Hf4CO in Imma by DFT-PBEsol => formation energy from the elements -1.18 eV/atom
hexagonal Sb2Te, -3% uniaxial strain along [11-20] by HSE06+D3(BJ) => volume 29.3 Å3/atom
La2NiO4 in I4/mmm by vdW-DF-cx (remark: not the ground state) => total magnetic moment per atom 0.12 μB/atom
Sr4Cd5La in P4/mmm by MACE-MPA-0 (machine-learned potential) (remark: without LO-TO splitting) => highest-frequency Γ mode without LO–TO splitting 98 cm-1
ordered K0.5Na0.5Sr0.5Ca0.5Cl3 in R3, on the lattice of KNaSrCaBr6 by DFT-HSE06 => average nearest-neighbor distance 2.895 Å, average distance from the Cl site to its 4 nearest neighbors 3.085 Å
ordered Si0.5Ge0.5O2 in I-4 by optPBE-vdW (remark: doubtful: it includes the strain energy of another functional's geometry) => formation energy from the elements -2.29 eV/atom
CsVN2 in Fd-3m, +1% uniaxial strain along [110], other dimensions held by DFT-HSE06 => average nearest-neighbor distance 2.206 Å, d_min(N–first shell) 1.796 Å, longest N bond length in the first coordination shell 1.802 Å
MgAl2SnO6 in P-3m1, at 3 GPa by PET-OMat-S+D3(BJ) (machine-learned potential) => volume 10.9 Å3/atom